Simulation summary

When amorphous As32Si25Te43 is calculated with r2SCAN with HSE06's shift (remark: a learned potential made the glass; this method failed a lab check: Tauc gap, between like materials), the computed Tauc gap is 0.914 eV.
When amorphous Sn0.5Zn0.34Al0.16O1.58 is calculated with r2SCAN+rVV10 (remark: a learned potential made the glass), the mean Born charge (Al) is 2.95 e, the mean Born charge (O) is -2.02 e, the mean Born charge (Sn) is 3.97 e and the mean Born charge (Zn) is 2.21 e.
When a P_O center in amorphous Si0.4N0.4O0.2 (site-averaged) is calculated with r2SCAN (remark: the same calculation in HSE06 failed its lab check in oxides; a learned potential made the glass), the transition level above valence band (+1/0) is 0.92 eV, the transition level above valence band (0/-1) is 1.50 eV and the transition level above valence band (+1/-1) is 1.21 eV.
When amorphous Ge25Sb15Se60 is calculated with r2SCAN+rVV10 (remark: a learned potential made the glass; this method failed its lab check; its conductivities tend to be low), the Allen-Feldman thermal conductivity at 300 K is 0.158 W/(m K) and the thermal diffusivity at 300 K is 0.120 mm²/s.
We ran r2SCAN+rVV10 on amorphous Al45La32Hf23 oxide (remark: a learned potential made the glass) and found that its harmonic heat capacity (500 K) is 0.464 J/(g K) and its harmonic heat capacity (600 K) is 0.481 J/(g K).
When B14Fe86 glass is calculated with r2SCAN (remark: a learned potential made the glass; this method failed its lab check), the vibrational thermal conductivity at 300 K is 0.97 W/(m K).
When amorphous Ge19Si44Te37 is calculated with r2SCAN+rVV10 (remark: a learned potential made the glass), the harmonic heat capacity (100 K) is 0.194 J/(g K), the harmonic heat capacity (150 K) is 0.243 J/(g K), the harmonic heat capacity (200 K) is 0.274 J/(g K), the harmonic heat capacity (250 K) is 0.293 J/(g K), the harmonic heat capacity (300 K) is 0.305 J/(g K) and the harmonic heat capacity (400 K) is 0.319 J/(g K).
We ran r2SCAN+rVV10 on amorphous As50Se50 (remark: a learned potential made the glass) and found that its density is 4.455 g/cm³, its Young's modulus is 16.903 GPa, its mean coordination is 2.503, its mean bond length is 2.442 Å and its formation energy is -0.009 eV/atom.
We ran r2SCAN+rVV10 on amorphous Ta0.52Y0.37Si0.11O2.075 (remark: a learned potential made the glass; this method failed its lab check; its conductivities tend to be low) and found that its Allen-Feldman thermal conductivity (600 K) is 0.860 W/(m K).
We ran r2SCAN+rVV10 on amorphous Si69Al31 oxynitride with 7% N (remark: a learned potential made the glass) and found that its density is 2.492 g/cm³, its Young's modulus is 101.203 GPa, its mean coordination of the cations is 4.056, its mean bond length is 1.679 Å and its formation energy is -2.845 eV/atom.
When amorphous Sb55S17Te17Se11 is calculated with r2SCAN with HSE06's shift (remark: a learned potential made the glass), the refractive index at 1550 nm is 4.757.
We ran HSE06 on As on La's site in amorphous La2O3 (mean over sites) (remark: this method missed its lab check; a learned potential made the glass; often inside a band) and found that its vertical level above valence band (charge 0 to +1) is -0.08 eV and its vertical level below conduction band (charge 0 to +1) is 4.79 eV.